Calculated properties

compound & symmetry & theory & incompressibility [GPa] \\
\hline
Co$_{2}$Al$_{3}$ & P$\bar{3}$m1, trigonal & r2SCAN meta-GGA & 126 \\
Na2GeSe3 & P21/c & r2SCAN meta-GGA & 18 \\
PdO2 & P-3m1 & r2SCAN meta-GGA & 62 \\
WFeP & Pnma, orthorhombic & DFT (PBEsol) & 315 \\
BaPd3Bi2 & C2/m & r2SCAN meta-GGA & 75 \\
Cs$_{2}$PdAs$_{2}$ & Cmcm, orthorhombic & r2SCAN meta-GGA & 19 \\
Cu$_{7}$Au$_{5}$ & P4/mmm, tetragonal & r2SCAN meta-GGA & 158 \\
Ti$_{2}$WPd & P4/mmm, tetragonal & r2SCAN meta-GGA & 183 \\